HSE06 gives O vacancy near the amorphous Al₂O₃/amorphous In₃GaZn₂O₈ interface (in the amorphous Al₂O₃, 5.2 Å away from interface 1) (remark: one site in one model; one charge is only metastable; this method missed its lab check) an ε(+1/0) − E_VBM, a-In₃GaZn₂O₈ of 3.16 eV.
HISS predicts that O vacancy near the amorphous HfO₂/amorphous In₃GaZn₂O₈ interface (a-In₃GaZn₂O₈ side, 6.4 Å from interface 1, local coordination 1 Ga + 2 In + 1 Zn) (remark: one site in one model; one charge is only metastable; not converged with the cell's size; a lower structure may be missing; the same calculation in HSE06 missed its lab check) has an ε(+2/+1) − E_VBM, a-In₃GaZn₂O₈ of 4.61 eV.